Simulation summary

AlBN$_{2}$(11$\bar{2}$0) [P3m1], 5.7 Å film by WC -> ionization energy 5.13 eV
β-Si$_{3}$N$_{4}$(0001), 4.4 Å film by DFT-PBE -> ionization energy 5.86 eV